Calculated properties

compound	case	method	remark	core-level C 1s binding energy (from the vacuum level of the adsorbate-free surface, calibrated to one measured line) [eV]
clean (-111) face of HfO2 in the monoclinic phase	C atom (bonded to H, O and 2 C) of intact adsorbed AlMe2(OiPr), coverage 0.76 per nm²	PBEsol ΔSCF on r²SCAN+rVV10 geometries	its lab check passed, but had no case like this	291.81